Computed values

DFT (PBEsol) gives Ni1 W5 [Cmmm] (at a pressure of 7.5 GPa) a calculated VBM–CBM gap of 0.00 eV.
HSE06@PBE predicts that ordered CdS₀.₂₅Se₀.₂₅Te₀.₅ [Pm] has a calculated VBM–CBM gap of 1.00 eV.